Computed values

## Ta2V3Mn [R-3m, #166], neutral antisite Mn on the Ta sublattice, 24-atom supercell
PBEsol results
DOS within ~0.4 eV of E_F: 0.739 states/eV per atom
spin polarization P close to the Fermi level: 16.81 %
total magnetic moment per cell: 1.992 μB
highest spin magnetic moment among all atomic sites: 2.484 μB

## ZrMoN2 [P-6m2, #187], neutral antisite Zr on the Mo sublattice, 36-atom supercell
PW91 results
DOS within ~0.4 eV of E_F: 0.250 states/eV per atom